Simulation summary

Calculations on Al_i in cubic Al2 Y1 [No. 227] with RPBE + defect scattering theory (remark: not checked against measurements; a host atom left its site as it relaxed) yield a dρ_0/dc (c → 0) of 35.0 μΩ cm per at.%.
With PBEsol + defect scattering theory, we obtain for Rh_Al in cubic aluminum [No. 225] a dρ_0/dc (c → 0) of 3.88 μΩ cm per at.%.